[BLYP] cubic Laves phase YAl2, neutral Y monovacancy (V_Y), 24-atom cell, Al-rich (remark: doubtful: it includes the strain energy of another functional's geometry): defect formation energy = -0.43 eV
[DFT-PBE] hcp Hf [P63/mmc, hexagonal], neutral N interstitial defect (N_i), 36-atom cell, from the pure elements (remark: doubtful: it includes the strain energy of another functional's geometry): defect formation energy = -3.83 eV
[DFT-PBE] Ga2AlSb3 (gallium aluminum antimonide) [P3m1, trigonal], neutral Al monovacancy (V_Al), 24-atom cell, from the pure elements (remark: doubtful): defect formation energy = 2.07 eV
[DFT (r2SCAN)] GeSi4 [R3m], neutral Si interstitial, 30-atom cell, Ge-rich (remark: doubtful: it includes the strain energy of another functional's geometry): defect formation energy = 4.16 eV
[revPBE] SnSi5C6 [P3m1, trigonal], neutral Si-on-Sn antisite defect (Si_Sn), 48-atom cell, from the pure elements (remark: doubtful: it includes the strain energy of another functional's geometry): defect formation energy = -3.76 eV
[DFT-PBE] Ca3VCAs2 [P-6m2, hexagonal], neutral As-on-C antisite defect (As_C), 28-atom cell, from the pure elements: defect formation energy = -2.35 eV
[PET-MAD-S 1.6 (machine-learned potential)] TaNb2N3 (tantalum niobium nitride) [P-6m2, hexagonal], neutral Ta monovacancy (V_Ta), 24-atom cell, from the pure elements: defect formation energy = 3.19 eV
[SevenNet-0+D3(BJ) (machine-learned potential)] Sb2SSeTe [R3m, rhombohedral], neutral Sb-on-S antisite defect (Sb_S), 35-atom cell, from the pure elements: defect formation energy = 0.76 eV
[PBE+D3(BJ)] ordered Cd0.5Mg0.5Te [P3m1, trigonal], neutral Cd monovacancy (V_Cd), 36-atom cell, from the pure elements (remark: doubtful: it includes the strain energy of another functional's geometry): defect formation energy = 2.71 eV
[DFT (LDA)] TaWS4 (tantalum tungsten sulfide) [P-6m2, hexagonal], neutral W monovacancy (V_W), 24-atom cell, from the pure elements (remark: doubtful: it includes the strain energy of another functional's geometry): defect formation energy = 6.47 eV
[DFT-PBE] ordered Cd0.25Zn0.75O [P3m1, trigonal], neutral Zn-on-Cd antisite defect (Zn_Cd) (site 2 of 2), 48-atom cell, from the pure elements: defect formation energy = -1.10 eV
[SevenNet-0 (machine-learned potential)] SiO2 [P1, triclinic], neutral F interstitial defect (F_i), 24-atom cell, O-rich: defect formation energy = -0.15 eV
[DFT-PBEsol] intermetallic PtAu [P4/mmm, tetragonal], neutral Au monovacancy (V_Au), 32-atom cell, Pt-rich: defect formation energy = 1.36 eV
[DFT (r2SCAN)] ordered Ge0.7Si0.3 [Cm, monoclinic], neutral Ge monovacancy (V_Ge) (site 1 of 7), 30-atom cell, Ge-rich (remark: doubtful: it includes the strain energy of another functional's geometry): defect formation energy = 2.83 eV
[LAK] HfMoN2 [P-6m2], neutral Mo-on-Hf antisite, 32-atom cell, from the pure elements (remark: doubtful: it includes the strain energy of another functional's geometry): defect formation energy = 2.94 eV
[PET-OMAD-S (machine-learned potential)] ordered W0.25Mo0.75N [P-3m1, trigonal], neutral Mo monovacancy (V_Mo) (site 2 of 2), 32-atom cell, from the pure elements: defect formation energy = 0.20 eV
[DFT-PBEsol] ordered HfGe0.5Si0.5O4 [I-4, tetragonal], neutral native O interstitial (O_i), 24-atom cell, from the pure elements: defect formation energy = 2.24 eV
[DFT (r2SCAN)] alpha-AgCuPO4, neutral Ag monovacancy (V_Ag), 28-atom cell, from the pure elements: defect formation energy = 1.03 eV
[PET-OMat-S (machine-learned potential)] ordered Ge0.125Si0.875 [P3m1, trigonal], neutral Si monovacancy (V_Si) (site 3 of 7), 32-atom cell, Ge-rich (remark: doubtful: the cell, or its vacuum, may be too small for this result): defect formation energy = 2.85 eV
[SevenNet-0 (machine-learned potential)] ordered Sc0.5Ga0.5N [Cm, monoclinic], neutral Sc-on-Ga antisite defect (Sc_Ga), under +1% of biaxial strain in the (11-20) plane, 32-atom cell, from the pure elements: defect formation energy = -2.75 eV
[rev-vdW-DF2] ordered Sn0.5Ge0.5Se2 [P2/m, monoclinic], neutral Ge-on-Sn antisite defect (Ge_Sn), under +1.5% of biaxial strain in the (100) plane ({0001} on the underlying hexagonal axes), 24-atom cell, from the pure elements (remark: doubtful: it includes the strain energy of another functional's geometry): defect formation energy = 0.38 eV
[rev-vdW-DF2] ordered AlP0.2As0.6Sb0.2 [P1, triclinic], neutral native Al interstitial (Al_i), 30-atom cell, from the pure elements (remark: doubtful: it includes the strain energy of another functional's geometry): defect formation energy = 3.15 eV
[DFT-PBE] VRe2TaO8 (vanadium rhenium tantalum oxide) [Cmmm, orthorhombic], neutral vanadium-on-Re antisite defect, 24-atom cell, from the pure elements (remark: doubtful): defect formation energy = -3.11 eV
[DFT-PBEsol] GaB4P5 [Cm, monoclinic], neutral P-on-B antisite defect (P_B) (site 4 of 4), 30-atom cell, from the pure elements: defect formation energy = 2.77 eV